We ran PBEsol on monoclinic Al4NbTi3 [Pm] and found that its density of states within about 0.2 eV of the Fermi level is 0.651 states/eV per atom.
When LaMg4Ge3 [P4/mmm] (on the lattice of SrMg4Ge3) is calculated with SCAN, the density of states within about 0.2 eV of the Fermi level is 0.317 states/eV per atom.
We ran LDA on D022 TaPd3 [I4/mmm] and found that its density of states within about 0.2 eV of the Fermi level is 0.351 states/eV per atom and its mean Fermi velocity is 5.437 10⁵ m/s.
When YRhSi [P4/nmm] is calculated with PBEsol+U, the density of states within about 0.2 eV of the Fermi level is 0.644 states/eV per atom.
When tetragonal GaRu2P [P4/mmm] is calculated with SCAN, the density of states within about 0.2 eV of the Fermi level is 0.181 states/eV per atom and the mean Fermi velocity is 8.491 10⁵ m/s.
We ran rVV10 on 3R-NbS2 ([11-20], [0001] shear strain component = +4.5%) and found that its density of states within about 0.2 eV of the Fermi level is 0.993 states/eV per atom, its mean Fermi velocity is 2.083 10⁵ m/s, its energy relative to the unstrained cell is 1.120 meV/atom and its shear stress is 0.397 GPa.
We ran r2SCAN+SOC on tetragonal Zn3HfCd2 [P4/mmm] (using the Mg2HfZn3 cell parameters) and found that its density of states within about 0.2 eV of the Fermi level is 0.280 states/eV per atom.
When orthorhombic Al2CuAg [Pmm2] (using the AgCuZn2 cell parameters) is calculated with r2SCAN, the density of states within about 0.2 eV of the Fermi level is 0.183 states/eV per atom, the mean Fermi velocity is 7.992 10⁵ m/s, the Drude plasma energy (mean over directions) is 5.462 eV and the resistivity times mean free path, ρλ (mean over directions) is 17.09 10⁻¹⁶ Ω m².
We ran vdW-DF-cx on orthorhombic AlIrRhTa [Pmmm] and found that its density of states within about 0.2 eV of the Fermi level is 0.742 states/eV per atom and its mean Fermi velocity is 3.886 10⁵ m/s.
We ran PBEsol on Heusler GaCo2Hf (-2% uniaxial strain parallel to [111]) and found that its density of states within about 0.2 eV of the Fermi level is 0.446 states/eV per atom, its mean Fermi velocity is 3.390 10⁵ m/s, its spin polarisation near the Fermi level is 56.47 %, its largest spin moment on one atom is 0.560 μB, its energy relative to the unstrained cell is 4.566 meV/atom and its uniaxial stress, positive in tension is -5.711 GPa.
We ran AM05 on tetragonal PbAg2SrS4 [I-42m] (-0.75% uniaxial strain parallel to [100]) and found that its density of states within about 0.2 eV of the Fermi level is 0.573 states/eV per atom.
We ran AM05 on Sc3YO [Pm-3m] (at 0.5 GPa) and found that its density of states within about 0.2 eV of the Fermi level is 1.468 states/eV per atom.
When tetragonal ZnZrSc [P4/nmm] (using the ScZrAl cell parameters) is calculated with HISS, the density of states within about 0.2 eV of the Fermi level is 0.493 states/eV per atom.
When cubic Zr3YN4 [Pm-3m] is calculated with r2SCAN, the density of states within about 0.2 eV of the Fermi level is 0.282 states/eV per atom, the shear modulus (Hill average) is 162.9 GPa, the Young's modulus (Hill average) is 398.1 GPa, the elastic constant C11 is 499.1 GPa, the elastic constant C12 is 108.2 GPa and the elastic constant C44 is 144.3 GPa.
We ran PBEsol on InAl3N3Sb [Pm] (on the lattice of InAl3N3As) and found that its density of states within about 0.2 eV of the Fermi level is 0.163 states/eV per atom.
When monoclinic In5Au2Sr [C2/m] is calculated with HSE03, the density of states within about 0.2 eV of the Fermi level is 0.314 states/eV per atom.
We ran r2SCAN on tetragonal GaCu3Mg4 [P4/mmm] (using the Mg4Au3Ga cell parameters) (remark: doubtful) and found that its density of states within about 0.2 eV of the Fermi level is 0.319 states/eV per atom.
We ran LDA on rhombohedral B2Al2P3Sb [R3m] and found that its density of states within about 0.2 eV of the Fermi level is 0.253 states/eV per atom.
We ran HSEsol+SOC on Ni3CuAl2 [P4/mmm] and found that its density of states within about 0.2 eV of the Fermi level is 0.298 states/eV per atom.
We ran PBEsol on rhombohedral Zr2LaCaO6 [R32] (using the CaLaTi2O6 cell parameters) and found that its density of states within about 0.2 eV of the Fermi level is 0.364 states/eV per atom.
When cubic Cu3SbS4 [P-43m] (-2.4% uniaxial strain parallel to [111]) is calculated with r2SCAN+rVV10, the density of states within about 0.2 eV of the Fermi level is 0.224 states/eV per atom.
When Zr3Ni2Ga [P4/mmm] is calculated with AM05+SOC, the density of states within about 0.2 eV of the Fermi level is 0.873 states/eV per atom.
When cubic AlPtRhMn [F-43m] is calculated with HSE06, the density of states within about 0.2 eV of the Fermi level is 0.205 states/eV per atom, the spin polarisation near the Fermi level is 64.23 % and the largest spin moment on one atom is 4.231 μB.
We ran HISS+SOC on hexagonal Zn6ZrSc [P-6m2] and found that its density of states within about 0.2 eV of the Fermi level is 0.295 states/eV per atom.
When tetragonal Mn8Co [I4/mmm] (using the CoNi8 cell parameters) is calculated with PBEsol, the density of states within about 0.2 eV of the Fermi level is 1.554 states/eV per atom, the spin polarisation near the Fermi level is 2.09 % and the largest spin moment on one atom is 0.359 μB.
When orthorhombic Cu2NiAl [Pmm2] (using the IrNiCu2 cell parameters) is calculated with r2SCAN, the density of states within about 0.2 eV of the Fermi level is 0.415 states/eV per atom, the mean Fermi velocity is 5.834 10⁵ m/s, the Drude plasma energy (mean over directions) is 6.362 eV and the resistivity times mean free path, ρλ (mean over directions) is 8.711 10⁻¹⁶ Ω m².
We ran LDA (VWN) on CaMgIn [P4/nmm] (at 2 GPa) and found that its density of states within about 0.2 eV of the Fermi level is 0.448 states/eV per atom.
When rhombohedral ordered Ge0.125Si0.875 [R3] (using the SnSi7 cell parameters) is calculated with r2SCAN, the density of states within about 0.2 eV of the Fermi level is 0.041 states/eV per atom.
We ran LDA+SOC on SrLaAuIn [F-43m] and found that its density of states within about 0.2 eV of the Fermi level is 0.791 states/eV per atom and its mean Fermi velocity is 4.001 10⁵ m/s.
When tetragonal TiHfSi [I4/mmm] is calculated with r2SCAN+SOC, the density of states within about 0.2 eV of the Fermi level is 0.827 states/eV per atom and the energy relative to the P-62m structure is 39.84 meV/atom.
We ran r2SCAN on ZrRhNiCu [Pmmm] and found that its density of states within about 0.2 eV of the Fermi level is 0.306 states/eV per atom and its mean Fermi velocity is 2.961 10⁵ m/s.
We ran r2SCAN+SOC on tetragonal Zn2PdMo [P4/mmm] (using the NbPdZn2 cell parameters) and found that its density of states within about 0.2 eV of the Fermi level is 0.534 states/eV per atom and its mean Fermi velocity is 4.704 10⁵ m/s.